| compound | symmetry | method | result |
|---|---|---|---|
| Zn3B7O13Cl | R3c | r2SCAN with spin–orbit coupling | magnitude of the valence-band spin splitting 0.00 meV; spin splitting of the conduction band 0.00 meV |
| RbK3In2Cl6 | C2/m | r2SCAN with spin–orbit coupling | magnitude of the valence-band spin splitting 0.00 meV; valence-band spin-splitting coefficient α 0.00 eV Å; spin splitting of the conduction band 0.00 meV; coefficient α of the linear-in-k spin splitting in the conduction band 0.00 eV Å |
| C32H32N6O2 | P-1 | r2SCAN with spin–orbit coupling | magnitude of the valence-band spin splitting 0.00 meV; valence-band spin-splitting coefficient α 0.00 eV Å; spin splitting of the conduction band 0.00 meV; coefficient α of the linear-in-k spin splitting in the conduction band 0.00 eV Å |
| C8H7N3O3 | Cc | r2SCAN with spin–orbit coupling | magnitude of the valence-band spin splitting 0.00 meV; spin splitting of the conduction band 0.00 meV |
| LiAcPuO6 | P312 | r2SCAN with spin–orbit coupling | magnitude of the valence-band spin splitting 230 meV; spin splitting of the conduction band 44 meV; coefficient α of the linear-in-k spin splitting in the conduction band 0.18 eV Å |
| Bi3NbO7 | C222_1 | r2SCAN with spin–orbit coupling | magnitude of the valence-band spin splitting 0.00 meV; spin splitting of the conduction band 11 meV; coefficient α of the linear-in-k spin splitting in the conduction band 0.32 eV Å |
| BaPdSc2Se4 | Cmcm | r2SCAN with spin–orbit coupling | magnitude of the valence-band spin splitting 0.00 meV; valence-band spin-splitting coefficient α 0.00 eV Å; spin splitting of the conduction band 0.00 meV; coefficient α of the linear-in-k spin splitting in the conduction band 0.00 eV Å |
| SrMgI4 | P2/m | r2SCAN with spin–orbit coupling | magnitude of the valence-band spin splitting 0.00 meV; valence-band spin-splitting coefficient α 0.00 eV Å; spin splitting of the conduction band 0.00 meV; coefficient α of the linear-in-k spin splitting in the conduction band 0.00 eV Å |
| RaGa2GeS6 | P1 | r2SCAN with spin–orbit coupling | magnitude of the valence-band spin splitting 0.00 meV; spin splitting of the conduction band 5 meV |
| Cs2SnICl3 | I4mm | r2SCAN with spin–orbit coupling | magnitude of the valence-band spin splitting 0.00 meV; valence-band spin-splitting coefficient α 0.07 eV Å; spin splitting of the conduction band 0.00 meV |
| C34H28N6O2 | P-1 | r2SCAN with spin–orbit coupling | magnitude of the valence-band spin splitting 0.00 meV; valence-band spin-splitting coefficient α 0.00 eV Å; spin splitting of the conduction band 0.00 meV; coefficient α of the linear-in-k spin splitting in the conduction band 0.00 eV Å |
| NaTlBr2 | R-3m | r2SCAN with spin–orbit coupling | magnitude of the valence-band spin splitting 0.00 meV; valence-band spin-splitting coefficient α 0.00 eV Å; spin splitting of the conduction band 0.00 meV; coefficient α of the linear-in-k spin splitting in the conduction band 0.00 eV Å |